Simulation summary

LDA gives Li3AuS2 (No. 155) a mean electron effective mass of 0.64 m_e.
LDA gives CsNa2Sb (No. 166) a mean electron effective mass of 0.07 m_e.